Simulation summary

PtAg3, slab model of the (010) surface, ~8 Å slab cut parallel to the {110} planes of the cubic parent structure / DFT (r2SCAN) (remark: doubtful) / mean density of states in a window of roughly ±0.2 eV centred on E_F: 0.209 states/eV per atom
Li8N2Te (space group #109), As_N center, substitution level 1/8 / DFT (PBEsol) / ΔE_sub: 0.0 eV
C1b MnPtSn / DFT (r2SCAN) / net magnetization: 1.3 μB/atom [measured: saturation moment per atom 1.17 μB (ground state)]
(001) Mn4GeS8 surface (space group #216), 9.3 Å thick layer / r2SCAN+rVV10 (remark: doubtful: it includes the strain energy of another functional's geometry) / specific surface energy: 0.3 J/m^2
(010) Ti4Mo surface (space group #11), 8.7 Å thick layer / hybrid DFT (HSE06) / mean density of states in a window of roughly ±0.2 eV centred on E_F: 0.792 states/eV per atom
Cu2HfAs2 (space group #164), S_As center, substitution level 1/18 / DFT (PBEsol) / mean density of states in a window of roughly ±0.4 eV centred on E_F: 0.265 states/eV per atom
MgTi (space group P4/nmm), (101) surface, 13.7 Å film / r2SCAN+rVV10 / mean density of states in a window of roughly ±0.2 eV centred on E_F: 0.686 states/eV per atom
ordered Sn0.25Si0.25Ge0.5 (space group #156), neutral Ge_Si center (next to 1 Ge and 3 Sn), 32-site supercell / DFT (PBEsol) / mean density of states in a window of roughly ±0.4 eV centred on E_F: 0.108 states/eV per atom
RhAgF6 (space group #148), Li_Ag center, substitution level 1/4 / DFT (r2SCAN) / ΔE_sub: -3.4 eV
Y3NiCu2Al3 (space group P-62m) / DFT (PBEsol) / volume per atom: 18 A^3/atom
Cs6Tl3Ti3Br17Cl (space group #107) / r2SCAN+rVV10 / largest atomic spin magnetic moment: 0.918 μB
HfZrAs2S2 (space group C2), Ge substituting for As, 1 in 10 / DFT (r2SCAN) / mean density of states in a window of roughly ±0.4 eV centred on E_F: 0.185 states/eV per atom
AuAg4In (space group C2/m), (100) surface, 13.0 Å film / DFT (PBEsol) / mean density of states in a window of roughly ±0.2 eV centred on E_F: 0.282 states/eV per atom
GaAl2N2P (space group #1), neutral V_Al center (site 2 of 4), 24-site supercell / BLYP (remark: doubtful) / total magnetic moment per cell: 0.498 μB / largest atomic spin magnetic moment: 0.245 μB
Sr3ScRhO6 (space group #167), Pd_Rh center, substitution level 1/4 / r2SCAN+rVV10 / total magnetic moment per cell: 1 μB / largest atomic spin magnetic moment: 0.598 μB
SrNiCu2 (space group #160) / PET-OMat-S (machine-learned potential) / compression modulus: 60 GPa